| Formula | Method | d$_{min}$(adatom–Si) at the saddle point of the lowest-energy hopping path [Å] | Transition-state height above the clean surface's topmost atom, for the lowest-barrier hop [Å] | Magnitude of the adatom's Hirshfeld magnetic moment (spin only) at the easiest hop's transition state [Bohr magnetons] |
|---|---|---|---|---|
| a single Co adatom on Si(111), with one Cl on each top Si atom | r2SCAN+rVV10 | 2.20 | -1.18 | 1.16 |